First-principles data

We ran r2SCAN on tetragonal CoPd3 in P4/mmm, No. 123 (under an applied pressure of 16 GPa) and found that its magnetization M is 0.74 μB/atom. Experimentally, CoPd3 (phase not stated) at ambient pressure has a saturation moment per atom of 0.84 μB.